Simulation summary

crystal	space group	system	theory	remark	result
reactant complex of the gas-phase abstraction Rh(EtCp)(chd) + H → Rh(cyclo[CH2CHCHCHCHCH])(EtCp) + H2	-	doublet; chd: 1,3-cyclohexadiene	PW6B95-D3(BJ)//ωB97X-D3(BJ)	not checked against measurements	ΔH_298 with respect to the isolated reactants -107.9 kJ mol⁻¹
interstitial H in loosely packed, low-density amorphous InGaZnO$_4$ (4.75 g/cm³)	-	N = 168 atoms, sample 4	DD-PBE0 + transition-state theory with r2SCAN prefactors	a learned potential made the glass; the activation energy is too high, to judge by measurements	E$_a$ from an Arrhenius fit of the defect diffusivity over 100–400 °C, charge state +1 1.09 eV; base-10 logarithm of the diffusivity prefactor D$_0$ in cm²/s in the +1 charge state, 100–400 °C -1.7
cubic Y2O3	Ia-3	Ge on Y's site next to Ge on Y's site, charge +1, spin 1/2, on the Y site with 6 O at a mean 2.28 Å and the Y site with 6 O at a mean 2.28 Å, about C1 symmetry, nucleus: Ge with 3 O at 1.82 to 1.89 Å, part of the defect and with the most spin	hybrid DFT (HSE06)	this charge is never the stable one; the sign means little, as η is near 1	nuclear quadrupole coupling constant C$_Q$ of ⁷³Ge 18.6 MHz; η 0.95
CdTe (F-43m) with Al on 1.56% of the Cd sites (2.3×10²⁰ cm⁻³)	-	periodic array of neutral dopants, at the undoped r2SCAN+rVV10 lattice, no spin-orbit coupling	DFT (r2SCAN)	the same calculation in HSE06 missed its lab check	ΔE$_{BM}$ (pristine host, rigid-band model, equal electron density) 0.850 eV; optical effective mass for the same electron doping modeled by a rigid Fermi-level shift in the undoped host 0.275 m_0; bare plasma energy for the same number of electrons in the rigid bands of the undoped host 1.06 eV
amorphous oxide with a metal composition of In:Ga:Zn = 1:2:1	-	O atom (bonded to 3 In and 1 Zn; 3.99 Å from the defect) at interstitial H (charge +1; as a hydroxyl; nearest metals Ga at 2.3 Å, Ga at 2.6 Å, In at 2.7 Å, Ga at 2.8 Å and In at 3.0 Å)	DFT (r2SCAN)	not checked against measurements; a learned potential made the glass; without the cell's charged background, about 0.2 eV higher per unit of positive charge; with the core hole its sign may differ	initial-state ΔBE(O 1s) vs. the O mean in the defect-free film -0.22 eV; ΔE$_B$(O 1s, initial state) with respect to the same site in the defect-free cell 0.20 eV
a-In$_2$O$_3$	-	In atom (bonded to 6 O at 2.13 to 2.23 Å) (the higher in coupling of 2 such), pristine, quenched model 6	HSE06 on r2SCAN geometries	such values missed their lab check, which had only other elements; a learned potential made the glass	¹¹⁵In quadrupole coupling C_Q (eQV_zz/h) 161 MHz
HfO$_2$ (hafnium oxide)	Pca2$_1$, #29	Sr–Ta defect pair ($\mathrm{Sr_{Hf}}$–$\mathrm{Ta_{Hf}}$), charge -2, spin 1/2, about C1 symmetry, nucleus: Hf with 7 O at 2.03 to 2.25 Å, 3.37 Å from the atom with the most spin	r2SCAN on HSE06 geometries	hardly checked against measurements for such a metal; the electron may be partly the host's own; the isotropic part lacks core polarization	isotropic hyperfine coupling constant of ¹⁷⁷Hf 6.57 MHz; axial part (A∥ − A$_{iso}$)/2 of the ¹⁷⁷Hf hyperfine tensor -0.26 MHz
Al on Ga's site near the interface of pseudomorphic Al0.25Ga0.75N on GaN(0001)	-	1.0 Å into the GaN from interface 1, the Ga face, (0001), of GaN against Al0.25Ga0.75N, at a site bonded to 4 N, Fermi level at the VBM of GaN, against fcc Al and α-Ga	hybrid DFT (HSE06)	one site in one model; a hybrid's energy for a metal is a doubtful reference; not checked against measurements	formation energy, charge state 0 -1.86 eV
hexacoordinate site on the (01$\bar{1}$2) face of GaF$_3$	-	reaction Ga* + 3 F* + 3 Si(CH3)3(OCH3)(g) → Ga vacancy + Ga(OCH3)3(g) + 3 SiF(CH3)3(g) at a top Ga atom (originally bonded to 6 F), simulation cell with a 2.01 nm² cross-section parallel to the surface	HSE06-D3(BJ)//r2SCAN+rVV10	r2SCAN+rVV10 missed its lab check on which materials etch	overall reaction energy per removed atom 3.36 eV
aqueous [WCl(OH)5]²⁻	-	octahedral, triplet	B3LYP-D4/C-PCM with no outer waters	-	distance from the most positive H to its bonded O atom 0.969 Å; ZPE correction 168.7 kJ mol⁻¹; tungsten coordination number (CN) 6
SiH$_4$(ads) → SiH$_3$(ads) + H(ads) on TiSi$_2$(111) (C54 phase, Si termination, F precoverage 15.4 nm⁻²)	-	1.36 nm² of surface per periodic cell	harmonic transition-state theory on rev-vdW-DF2	this method missed its lab check on clean surfaces' barriers; the surface itself rearranges; the layer rearranges into a lower form than its reference; the layer has a lower arrangement that the search missed; counts from the reactant's rearranged layer; may include a further rebuilding of the surface; the barrier may be too low, as DFT didn't follow the whole path	log10 of the forward rate constant in s⁻¹ at 200 °C -3.0; log10 of the forward rate constant in s⁻¹ at 300 °C -0.5; log10 of the forward rate constant in s⁻¹ at 400 °C 1.2
amorphous In-Zn oxide (In:Zn = 5:1)	-	O atom (bonded to 4 In; 3.37 Å from the defect) at interstitial H (charge -1; as a hydroxyl; nearest metals Zn at 2.2 Å, In at 2.3 Å, In at 2.6 Å, In at 2.8 Å and In at 3.4 Å)	LAK on r2SCAN geometries	such values missed their lab check; a learned potential made the glass; it may ionize in a larger cell; metals trap two of the electrons, and in HSE06 such forms are almost never as stable as charge +1	electric quadrupole coupling constant C_Q of the O-17 nucleus -2.88 MHz
reaction Ru(chd)(CO)3* → Ru(CO)3* + chd* on Al-terminated RuAl(100) precovered with 14.9 Al per nm²	-	1.61 nm² cell, chd: 1,3-cyclohexadiene	r2SCAN+rVV10//rev-vdW-DF2	the same calculation in rev-vdW-DF2 missed its lab check on clean surfaces' barriers; the surface itself rearranges; the layer is metastable; DFT didn't follow the whole path	intrinsic activation energy of the surface step, from the adsorbed reactant 0.28 eV
monoclinic ZrO2	P21/c	Ga on Zr's site next to Si on Zr's site, in its lowest form at each charge	DD-r2SCAN	not checked against measurements	relaxation volume of the defect with charge -1, electron chemical potential at the VBM -0.8 Å^3; relaxation volume at charge -1, Fermi level at the bottom of the conduction band -1.1 Å^3; slope of defect formation energy vs. (001) biaxial tensile strain, charge state -1, Fermi level at VBM 273 meV/%; strain sensitivity of the charged-state formation energy at the VBM, q = -1, uniaxial tensile stress along [100], signed per unit tensile strain 38 meV/%
AlN(0001):H	-	reaction GaCl(g) + H* → GaHCl* (insertion in a surface bond) at a surface Al atom, three-quarters of the surface atoms H-terminated, A = 1.00 nm² per cell	r2SCAN+rVV10	other bonds change too	ΔZPE of the activation barrier, relative to the path's initial state -0.03 eV; change in the transition-state energy on including ZPE, versus separated reactants 0.01 eV; zero-point vibrational energy (ZPVE) correction to the reaction energy of the product relative to the separated reactants 0.04 eV
HfZrO$_4$ (HZO)	Pc, #7	Ge-on-Hf substitution, total magnetic moment 1 μB for q = +1 and 0 μB for q = 0	HISS	the carrier changes its orbital on the way; the host also self-traps holes; from an extrapolated curve; such barriers missed their lab check, and real ones can be far lower	classical barrier for hole capture at charge state 0 (configuration-coordinate diagram) 0.03 eV
lone Ir atom adsorbed on Ni(111) with both in-plane lattice constants expanded by 1.5%	-	-	r2SCAN+rVV10	not checked against measurements	hopping diffusion barrier E$_{hop}$ along the lowest-barrier direction 0.079 eV
bare Ga$_2$O$_3$(010) in its β phase	-	ordered monolayer of the thiol C12H26S (R-SH → RS* + H*, R = dodecyl, H* on a surface anion)	r2SCAN+rVV10 on rev-vdW-DF2 geometries	not checked against measurements; the uncoated surface has a lower, rebuilt form; a small difference, which magnifies errors	reaction energy ΔE$_r$ per molecule inserted into the monolayer (from 1.46 to 2.91 molecules/nm², negative if downhill) -2.9 eV
aqueous [Pb(C3H4N2)2(H2O)4]²⁺	-	pentagonal pyramidal, singlet, ligand bound by 2 ring N, protonated at ring N ×2; ligand, in any protonation state: pyrazole	B3LYP-D4/C-PCM with 12 explicit outer waters	-	average Pb–N(ring) bond length 2.579 Å; average Pb–O$_w$ bond distance 2.736 Å; number of H-bonds donated to outer-shell waters 8; number of H-bonds accepted from outer-shell waters 2
polar dissociation of an isolated TaF$_4$(NiPr$_2$) molecule by electron impact to isomerized TaF$_3$(NiPr$_2$)⁺ and F⁻	-	-	PBE0-D3(BJ)//ωB97X-D3(BJ)	not checked against measurements	thermodynamic threshold energy at 0 K 8.70 eV
GaAs (gallium arsenide)	-	Ga–S defect pair ($\mathrm{Ga_{As}}$–$\mathrm{S_{As}}$), charge 0, spin 1/2, about C1 symmetry, nucleus: S with 4 Ga at 2.43 to 2.52 Å, part of the defect, 4.06 Å from the atom with the most spin	hybrid DFT (HSE06)	sensitive to the k-mesh; the isotropic part lacks core polarization	isotropic component of the sulfur-33 hyperfine interaction -1.47 MHz; anisotropic ³³S hyperfine parameter b (A∥ = a + 2b) 0.17 MHz
gaseous SeH(OtBu)	-	name: (tert-butoxo)hydridoselenium	G0W0@ωB97X-D3(BJ)//ωB97X-D3(BJ)	-	ionisation energy of occupied level 7, counted from the highest, degenerate levels grouped 13.7 eV; ionisation energy of occupied level 8, counted from the highest, degenerate levels grouped 14.4 eV; ionisation energy of occupied level 9, counted from the highest, degenerate levels grouped 15.7 eV; ionisation energy of occupied level 10, counted from the highest, degenerate levels grouped 16.2 eV; ionisation energy of occupied level 11, counted from the highest, degenerate levels grouped 18.3 eV
PH$_3$ adsorbate on Al/Cu-terminated η2-CuAl(001) slab (axes b < c < a)	-	-	RPBE//rev-vdW-DF2	the same calculation in rev-vdW-DF2 missed its lab check	adsorbate binding energy (negative = attractive) -0.27 eV
layered hexagonal AlN (held flat) where O fills 6.25% of the anion sites and compensating vacancies fill 2.08% of the cation sites	-	clamped to the wurtzite phase's (0001) plane at -2% biaxial strain, Al47N45O3 cell	DFT-PBEsol	not checked against measurements	total energy relative to the wurtzite-structure film 523.3 meV per formula unit
amorphous Si$_{28}$B$_6$P$_4$O$_{75}$ (BPSG, 3 B : 2 P : 14 Si)	-	reaction Si-O + CH3OH → Si-OCH3 + H-O of one molecule with one Si-O bond, for a single site chosen for its low-energy transition state, bond length 1.66 Å, the Si under attack bound to 4 O and the departing O to 1 P and 1 Si at 123° to that bond	r2SCAN on r2SCAN+rVV10 geometries	barely checked against measurements; the glass is a bond-switching model; other bonds change too; probably about 0.2 eV too low, to judge by coupled cluster on molecules; includes a lasting rearrangement of the glass; a higher saddle may lie on the way	transition-state energy relative to the gas-phase molecule and pristine glass 0.44 eV
amorphous Ga-Zn oxide (Ga:Zn = 5:1)	-	O atom (bonded to 2 Ga and 1 Zn; 2.68 Å from the defect) at interstitial H (charge +1; as a hydroxyl; nearest metals Ga at 2.5 Å, Ga at 2.6 Å, Ga at 3.1 Å, Ga at 3.4 Å and Ga at 3.5 Å)	DFT (r2SCAN)	not checked against measurements; a learned potential made the glass; without the cell's charged background, about 0.2 eV higher per unit of positive charge; with the core hole its sign may differ	initial-state ΔBE(O 1s) vs. the O mean in the defect-free film -0.17 eV; ΔE$_B$(O 1s, initial state) with respect to the same site in the defect-free cell 0.15 eV
SiH$_3$CH$_3$* → SiH$_2$CH$_3$* + H* on Ni/Si-terminated NiSi(111) with 1.9 (Cp) per nm² already adsorbed	-	1.54 nm² of surface per periodic cell	RPBE//rev-vdW-DF2	not checked against measurements; an adsorbed state may be short-lived	reaction energy at infinite separation of the adsorbed species -1.14 eV
reaction Ir(MeCp)(cod)* → Ir(cyclo[C(CH2)CHCHCHCH])(cod)* + H* on Ir(211) precovered with 7.7 O per nm²	-	1.82 nm² cell, cod: 1,5-cyclooctadiene	rev-vdW-DF2	this method missed its lab check on clean surfaces' barriers; an adsorbed state may be short-lived	intrinsic activation energy of the surface step, from the adsorbed reactant 1.04 eV
ZnSe (zinc selenide)	-	Sb-on-Zn substitution, charge state +1, free-carrier scattering neglected, defect concentration 1 × 10²⁰ cm⁻³, T = 300 K, RTA	r2SCAN + T-matrix and Boltzmann transport	this method missed its lab check on dopants that give free carriers; the defect's scattering is probably a little low	ν at 50% cumulative κ$_L$ 1.9 THz; phonon mean free path (MFP) at which cumulative κ reaches 50% of the total 58 nm
interstitial Rh in amorphous MgSiO$_3$	-	Fermi level in the centre of the gap	DD-PBE0 on r2SCAN geometries	not checked against measurements; a learned potential made the glass	lowest-energy charge state 1 e
the reaction RhO(MeCp)* → Rh(MeCp)* + O* on Rh(211)	-	-	harmonic transition-state theory on RPBE//rev-vdW-DF2	an adsorbate's ring lies on the surface, and has nearly left its metal	log10 of the reverse rate coefficient in s⁻¹ per surface site at 300 °C, for unit coverages of the reacting species 6.5
lone Nb adatom on a suspended 1H-MoS$_2$ sheet, one layer thick, where the three S columns around one ring are vacant	-	-	r2SCAN+rVV10	this method missed its lab check	E$_b$ at the lowest-energy site, relative to the free atom (positive = bound) 7.04 eV; transition-state energy relative to the isolated atom, for passage through the sheet -4.65 eV; energy relative to bulk Nb at its deepest site -0.27 eV; E$_{TS}$ for penetration vs. bulk Nb 2.12 eV; energy of the lowest-energy site referenced to the adatom on the pristine sheet -4.38 eV; energy change from an adatom on the pristine sheet to the transition state for crossing the sheet -1.99 eV